{"formula": "3C-SiC", "sg": "F-43m", "case": "Cu on C's site, charge +3, Cu relaxed off the site, like an interstitial beside a vacancy, no free-carrier scattering, 1e20 defects/cm³", "xc": "PBEsol (partly with r2SCAN force constants) + T-matrix and Boltzmann transport", "remark": "the same calculation in r2SCAN missed its lab check on dopants that give free carriers; the defect's scattering is probably a little low; may not be converged in the phonon mesh; from a small supercell, whose images affect the defect strongly", "200 K lattice thermal conductivity [W/(m K)]": 217, "400 K lattice thermal conductivity [W/(m K)]": 128, "600 K lattice thermal conductivity [W/(m K)]": 93.9}